DFT results

Y6MnSi2S14 (P3) by r²SCAN shifted to the HSE06 gap → refractive index at 589 nm (across c) 2.64, refractive index at 589 nm (along c) 2.63
C2H9N4O4P (#9) by r²SCAN+rVV10 → mean electron mass 4.90 m_e
MgUB2O7 (Pbcm) by r²SCAN → bulk over shear modulus 2.59, longitudinal sound speed 5.58 km/s, transverse sound speed 2.82 km/s, mean sound speed 3.16 km/s, Debye temperature 401 K, minimum lattice thermal conductivity 1.1 W/(m K)
Ba4MgAg3 (#25) by r²SCAN → energy of formation -0.19 eV/atom
Sr2CrO4Cl (#57) by r²SCAN+U shifted to the HSE06 gap → refractive index at 589 nm (along a) 1.89, refractive index at 589 nm (along b) 1.86, refractive index at 589 nm (along c) 1.87
BaMg2Ag2Sn2 (#166) by r²SCAN → electrons per atom (filled shells, Sn 5p) 4.0, band centre from the Fermi level (filled shells, Sn 5p) -2.25 eV
Zr2TaAlB8 (#191) by r²SCAN → electrons per atom (filled shells, B 2p) 2.6, band centre from the Fermi level (filled shells, B 2p) -5.61 eV
Ca2Pd4AuSn3 (P-4m2) by r²SCAN → volume 21.5 Å³/atom
NaWO2(PO4) (#14) by r²SCAN → nearest neighbours (P–O) 1.52 Å, nearest neighbours (W–O) 1.72 Å, nearest neighbours (Na–O) 2.32 Å
BiSc2RuO8 (#65) by r²SCAN → electron density of states mass 8.8 m_e, effective density of conduction states at 300 K 6.6e+20 per cm³, distance to the next conduction band of its spin 0.38 eV, hole mass 14 m_e, hole density of states mass 14 m_e, effective density of valence states at 300 K 1.4e+21 per cm³
TaNb6Mo5 (#65) by r²SCAN → absorption of a small sphere in water (400 to 700 nm) 11 μm²/μm³, absorption of a small sphere in water (700 to 1350 nm) 3.9 μm²/μm³
Pd7ZnSb2Te2 (#139) by r²SCAN → states at Fermi level with spin-orbit coupling 0.38 per eV per atom